First-principles data

An O atom (bonded to 1 In and 2 Ga at 1.82 to 2.18 Å) in a-InGaZnO$_4$ (low density, 5.53 g/cc) (defect-free, quenched sample 1) was studied in LAK on r2SCAN geometries (remark: such values missed their lab check; a learned potential made the glass), where its electric quadrupole coupling constant C_Q of the O-17 nucleus equals 4.58 MHz. Within HSE06 on r2SCAN geometries, an O atom (bonded to 3 Ga at 1.87 to 1.98 Å) (the lower in coupling of 2 such) in amorphous In-Ga oxide (In:Ga = 1:5) (defect-free, quenched sample 1) (remark: such values missed their lab check; a learned potential made the glass) is found to have an electric quadrupole coupling constant C_Q of the O-17 nucleus of 6.48 MHz. An O atom (bonded to 3 In and 1 Zn at 1.95 to 2.23 Å) in amorphous phase of In-Ga-Zn-O with 3:1:2 cation stoichiometry (defect-free, quenched sample 5) was studied in LAK on r2SCAN geometries (remark: such values missed their lab check; a learned potential made the glass), where its electric quadrupole coupling constant C_Q of the O-17 nucleus equals -0.64 MHz. An O atom (bonded to 1 In and 2 Zn; 3.52 Å from the defect) at an O vacancy (charge 0; the missing O was bonded to 2 In and 2 Zn; nearest metals In at 2.0 Å, Zn at 2.0 Å, Zn at 2.1 Å, In at 2.4 Å and Zn at 3.4 Å) in a-InZnO (In:Zn = 1:2) was studied in HSE06 on r2SCAN geometries (remark: such values missed their lab check; a learned potential made the glass; it may ionize in a larger cell), where its electric quadrupole coupling constant C_Q of the O-17 nucleus equals 5.04 MHz. An O atom (bonded to 4 Zn; 2.68 Å from the defect) at interstitial H (charge +1; as a hydroxyl; nearest metals Zn at 2.4 Å, Zn at 2.5 Å, Zn at 2.7 Å, Ga at 3.1 Å and Ga at 3.1 Å) in amorphous phase of In-Ga-Zn-O with 1:2:1 cation stoichiometry was studied in r2SCAN meta-GGA (remark: such values missed their lab check; a learned potential made the glass), where its electric quadrupole coupling constant C_Q of the O-17 nucleus equals 2.57 MHz and its asymmetry η$_Q$ of the quadrupole coupling tensor equals 0.71. An O atom (bonded to 4 In; 3.62 Å from the defect) at interstitial H (charge +1; as a hydroxyl; nearest metals In at 2.6 Å, In at 2.6 Å, In at 2.8 Å, In at 2.8 Å and In at 3.5 Å) in amorphous-phase In$_2$O$_3$ was studied in LAK on r2SCAN geometries (remark: such values missed their lab check; a learned potential made the glass), where its electric quadrupole coupling constant C_Q of the O-17 nucleus equals 2.11 MHz. An O atom (bonded to 3 Ga; 3.18 Å from the defect) at an O vacancy (charge 0; the missing O was bonded to 3 Ga; nearest metals Ga at 1.5 Å, Ga at 1.6 Å, Ga at 2.2 Å, Ga at 3.4 Å and Ga at 3.5 Å) in amorphous-phase Ga$_2$O$_3$ was studied in HSE06 on r2SCAN geometries (remark: such values missed their lab check; a learned potential made the glass), where its electric quadrupole coupling constant C_Q of the O-17 nucleus equals 5.52 MHz. An O atom (bonded to 3 In and 1 Ga; 3.44 Å from the defect) at an O vacancy (charge +2; the missing O was bonded to 2 In and 1 Ga; nearest metals Ga at 2.1 Å, In at 2.4 Å, In at 2.7 Å, Ga at 3.0 Å and Ga at 3.4 Å) in amorphous In-Ga oxide (In:Ga = 1:2) was studied in r2SCAN meta-GGA (remark: such values missed their lab check; a learned potential made the glass), where its electric quadrupole coupling constant C_Q of the O-17 nucleus equals 2.00 MHz and its asymmetry η$_Q$ of the quadrupole coupling tensor equals 0.86. An O atom (bonded to 4 In at 2.15 to 2.30 Å) in amorphous phase of In-Ga-Zn-O with 10:1:1 cation stoichiometry (defect-free, quenched sample 3) was studied in r2SCAN meta-GGA (remark: such values missed their lab check; a learned potential made the glass), where its electric quadrupole coupling constant C_Q of the O-17 nucleus equals 1.28 MHz and its asymmetry η$_Q$ of the quadrupole coupling tensor equals 0.79. Within LAK on r2SCAN geometries, an O atom (bonded to 3 In and 1 Ga; 2.72 Å from the defect) at an O vacancy holding one H (charge -1; as H on metal; the missing O was bonded to 3 In and 1 Ga; nearest metals In at 2.0 Å, Ga at 2.1 Å, In at 2.5 Å, In at 3.3 Å and In at 3.6 Å) in a-InGaO (In:Ga = 3:1) (remark: such values missed their lab check; a learned potential made the glass; it may ionize in a larger cell; metals trap two of the electrons, and in HSE06 such forms are almost never as stable as charge +1; includes a lasting rearrangement of the glass) is found to have an electric quadrupole coupling constant C_Q of the O-17 nucleus of -2.65 MHz. An O atom (bonded to 2 In, 1 Ga and 1 Zn at 1.95 to 2.24 Å) in amorphous In-Ga-Zn oxide (In:Ga:Zn = 1:3:6) (defect-free, quenched sample 4) was studied in HSE06 on r2SCAN geometries (remark: such values missed their lab check; a learned potential made the glass), where its electric quadrupole coupling constant C_Q of the O-17 nucleus equals 2.49 MHz. Within LAK on r2SCAN geometries, an O atom (bonded to 1 In, 1 Ga and 2 Zn; 3.66 Å from the defect) at interstitial H (charge -1; as H on metal; nearest metals Ga at 1.5 Å, Zn at 1.7 Å, Ga at 2.9 Å, Ga at 3.3 Å and Ga at 3.4 Å) in amorphous phase of In-Ga-Zn-O with 1:4:1 cation stoichiometry (remark: such values missed their lab check; a learned potential made the glass; usually not the lowest form at this charge) is found to have an electric quadrupole coupling constant C_Q of the O-17 nucleus of -2.88 MHz.